We ran r²SCAN on BaOsO₅ in Imm2 and found that its density of states effective mass for electrons is 6.7 m_0, its electron effective density of states (Nc) at 300 K is 4.4e+20 cm^-3, its energy separation between the two lowest conduction bands is 0.14 eV, its effective hole mass is 6.7 m_0, its m_dh* is 8.1 m_0 and its valence band effective density of states N_v at 300 K is 5.8e+20 cm^-3.
We ran r²SCAN on AgGaGeS4 in I-4 and found that its density of states effective mass for electrons is 0.32 m_0, its electron effective density of states (Nc) at 300 K is 4.5e+18 cm^-3, its energy separation between the two lowest conduction bands is 1.09 eV, its effective hole mass is 2.0 m_0, its m_dh* is 5.5 m_0 and its valence band effective density of states N_v at 300 K is 3.2e+20 cm^-3.